First-principles data

1. otherwise H-passivated Si(001)-2×1 surface, reaction Ge2H6(g) → GeH3* + GeH3* (dissociative adsorption) at neighbouring atoms of two dimers in one row (bare Si and bare Si), lateral cell area of 2.36 nm²: transition-state theory on rev-vdW-DF2//r2SCAN+rVV10 (remark: r2SCAN+rVV10 missed its lab check on barriers; a lower path may exist) log10(rate/s⁻¹) per free site from the gas at 1 Torr, 400 °C 1.8, log10(rate/s⁻¹) per free site from the gas at 1 Torr, 600 °C 1.8, log10(rate/s⁻¹) per free site from the gas at 1 Torr, 800 °C 1.8, log10(rate/s⁻¹) per free site from the gas at 1 Torr, 1000 °C 1.8, log k (base 10, s⁻¹) referenced to the adsorbed state, T = 400 °C 9.5, log k (base 10, s⁻¹) referenced to the adsorbed state, T = 600 °C 10.0